formula; space group; case; theory; remark; result
ZnGa2Te4; P-42m; electrons; r2SCAN + spin-orbit coupling; The undoped crystal's own electrons and holes change the coefficient by 10 μV/K or more up to 10¹⁸ per cm³ at 900 K, and the second set's often at heavier doping and lower temperature too. Those values hang on the gap, and on giving electrons and holes the same relaxation time. r2SCAN usually makes a gap too narrow. HSE06 gives these bands a gap of 1.08 eV; "Seebeck coefficient at 900 K and a carrier concentration of 1e+18 cm⁻³ -453 μV/K; Seebeck coefficient at 900 K and a carrier concentration of 1e+19 cm⁻³ -377 μV/K; Seebeck coefficient at 900 K and a carrier concentration of 1e+20 cm⁻³ -197 μV/K; Seebeck coefficient at 900 K and a carrier concentration of 1e+21 cm⁻³ -73 μV/K"
NdCu3Fe4O12; Im-3; -; r2SCAN+U and HSE06; -; maximum polar LO phonon wavenumber 648 cm-1
C4H2N3O4Rb; P21/c; -; r2SCAN+rVV10; -; "mean onsite force constant of the rubidium atoms 35 N/m; mean onsite force constant of the carbon atoms 836 N/m; mean onsite force constant of the oxygen atoms 454 N/m; mean onsite force constant of the nitrogen atoms 680 N/m; mean onsite force constant of the hydrogen atoms 194 N/m"
NaPb2IO6; P2_1/c, no. 14; n-type conduction; HSE06 + spin-orbit coupling; -; "Seebeck coefficient at 900 K and a carrier concentration of 1e+18 cm⁻³ -654 μV/K; Seebeck coefficient at 900 K and a carrier concentration of 1e+19 cm⁻³ -456 μV/K; Seebeck coefficient at 900 K and a carrier concentration of 1e+20 cm⁻³ -266 μV/K; Seebeck coefficient at 900 K and a carrier concentration of 1e+21 cm⁻³ -118 μV/K"